Calculated properties

Sr3Bi2Al2O3 [#155] by HSE06 with spin-orbit coupling => CBM spin splitting (HSE06) 0.000 meV, linear spin-splitting coefficient at the conduction band minimum (HSE06) 0.01 eV Å, Rashba character of the spin texture around the conduction band minimum in HSE06 0.00 %, valley splitting Δv of the valence band edge at the HSE06 level 0.000 meV, offset of the smallest direct gap above the band gap from the HSE06 hybrid functional with spin-orbit interaction 0.00 eV